MgCdI4 (P2/m) | r²SCAN+D3(BJ) | formation energy: -1.21 eV/atom
Ga3PAs2 (Pm) | DFT (PBEsol) | formation energy: -0.34 eV/atom
Ca6SiGeO2 (Fm-3m) | MACE-MPA-0+D3(BJ) (machine-learned potential) | formation energy: -1.68 eV/atom
Ba2Cu3O5 (Cmmm) | DFT (LDA) (remark: doubtful: it includes the strain energy of another functional's geometry) | formation energy: -1.74 eV/atom
Mn4RhAu3Sb4 (P-43m) | DFT (LDA) (remark: doubtful: it includes the strain energy of another functional's geometry) | formation energy: 0.16 eV/atom
CaIn2SnBi2 (Pmc21) | N12 (remark: doubtful: it includes the strain energy of another functional's geometry) | formation energy: -0.20 eV/atom
Y5AgS4 (C2/m) | DFT (r2SCAN) | formation energy: -1.86 eV/atom
YMnNiGe2 (I-4m2) | DFT (r2SCAN) | formation energy: -0.66 eV/atom
V3AlN (Cmcm) | MACE-MPA-0 (machine-learned potential) | formation energy: -0.69 eV/atom
Ta4InC3 (P6_3/mmc) | AM05 (remark: doubtful: it includes the strain energy of another functional's geometry) | formation energy: -0.63 eV/atom
AgIn5Se8 (P-42m) | DFT (r2SCAN) | formation energy: -0.64 eV/atom
Zr3TaAl2C2 (Cm) | DFT (r2SCAN) | formation energy: -0.75 eV/atom